Calculations on orthorhombic Al2SeTe2 (space group Imm2, orthorhombic) with r2SCAN+rVV10 and r2SCAN yield an α_e of 0.562, a polaronic binding energy of a conduction electron of 19 meV, a polaron-renormalized electron effective mass of 0.42 m₀, a Fröhlich α (holes) of 1.01, a polaron binding energy for holes of 36 meV and a hole-polaron mass m_pol of 1.5 m₀.
Calculations on CaZn2 (space group Imma) with r2SCAN yield a percent change in lattice parameter a per 1% change in volume of 0.26, a relative change in lattice constant b (%) for a volume expansion of 1% of 0.34 and an axial strain ε_c (%) at a volume strain of 1% of 0.40.
With r2SCAN+rVV10, we obtain for monoclinic GaSe (space group C2/m, monoclinic) an rms vibrational amplitude of Ga in the a direction at 298 K of 0.121 Å, a Ga rms displacement from equilibrium along b, ⟨u_b²⟩^(1/2), at 298 K of 0.106 Å, a u_rms of Ga along c at 298 K of 0.116 Å, an rms vibrational amplitude of Se in the a direction at 298 K of 0.119 Å, a Se rms displacement from equilibrium along b, ⟨u_b²⟩^(1/2), at 298 K of 0.100 Å and a u_rms of Se along c at 298 K of 0.112 Å.
Calculations on monoclinic Cd2O5U (space group C2/c, monoclinic) with r2SCAN yield a centre of the most intense infrared absorption band of 513 cm-1, a highest infrared intensity among the vibrational modes of 1699 km/mol, an IR intensity summed over all modes of 6504 km/mol and a maximum polar-mode LO frequency ω_LO of 734 cm-1.